Li2Ba3I8 in C2/m was studied in r2SCAN+rVV10, where its average partial charge on lithium by Bader partitioning equals 0.90 e, its average partial charge on barium by Bader partitioning equals 1.52 e and its average partial charge on iodine by Bader partitioning equals -0.79 e.
Within r2SCAN meta-GGA, CaYAuSe3 in P2_1/m is found to have an average partial charge on calcium by Bader partitioning of 1.52 e, an average partial charge on yttrium by Bader partitioning of 1.95 e, an average partial charge on gold by Bader partitioning of -0.20 e and an average partial charge on selenium by Bader partitioning of -1.09 e.
CrRu3 in Imm2 was studied in r2SCAN meta-GGA, where its average partial charge on chromium by Bader partitioning equals 0.81 e and its average partial charge on ruthenium by Bader partitioning equals -0.27 e.
Within r2SCAN+rVV10, Cd4Te2SeS in I-42m is found to have an average partial charge on cadmium by Bader partitioning of 0.74 e, an average partial charge on tellurium by Bader partitioning of -0.61 e, an average partial charge on selenium by Bader partitioning of -0.82 e and an average partial charge on sulfur by Bader partitioning of -0.93 e.
Sr2HfCl8 in C2/m was studied in r2SCAN+rVV10, where its average partial charge on strontium by Bader partitioning equals 1.66 e, its average partial charge on hafnium by Bader partitioning equals 2.50 e and its average partial charge on chlorine by Bader partitioning equals -0.73 e.
C6H5O3N in P2_1 was studied in r2SCAN+rVV10, where its average partial charge on carbon by Bader partitioning equals 0.58 e, its average partial charge on hydrogen by Bader partitioning equals 0.32 e, its average partial charge on oxygen by Bader partitioning equals -1.24 e and its average partial charge on nitrogen by Bader partitioning equals -1.37 e.
Ba2MgZrS5 in Cmc2_1 was studied in r2SCAN+rVV10, where its average partial charge on barium by Bader partitioning equals 1.48 e, its average partial charge on magnesium by Bader partitioning equals 1.67 e, its average partial charge on zirconium by Bader partitioning equals 2.21 e and its average partial charge on sulfur by Bader partitioning equals -1.37 e.
Ba2TaSe2S2 in I4/mmm was studied in r2SCAN+rVV10, where its average partial charge on barium by Bader partitioning equals 1.48 e, its average partial charge on tantalum by Bader partitioning equals 1.95 e, its average partial charge on selenium by Bader partitioning equals -1.25 e and its average partial charge on sulfur by Bader partitioning equals -1.21 e.
Within r2SCAN meta-GGA, Sc2Pd3Al9 in C2/c is found to have an average partial charge on scandium by Bader partitioning of 1.39 e, an average partial charge on palladium by Bader partitioning of -3.80 e and an average partial charge on aluminum by Bader partitioning of 0.96 e.
Within r2SCAN meta-GGA, Tm5Ir4Ge10 in P4/mbm is found to have an average partial charge on thulium by Bader partitioning of 1.67 e, an average partial charge on iridium by Bader partitioning of -1.38 e and an average partial charge on germanium by Bader partitioning of -0.28 e.
Ti2SbS6 in C2/m was studied in r2SCAN+rVV10, where its average partial charge on titanium by Bader partitioning equals 1.85 e, its average partial charge on antimony by Bader partitioning equals 1.59 e and its average partial charge on sulfur by Bader partitioning equals -0.88 e.
Ba2GdPaO6 in Fm-3m was studied in r2SCAN meta-GGA, where its average partial charge on barium by Bader partitioning equals 1.60 e, its average partial charge on gadolinium by Bader partitioning equals 2.12 e, its average partial charge on protactinium by Bader partitioning equals 2.89 e and its average partial charge on oxygen by Bader partitioning equals -1.37 e.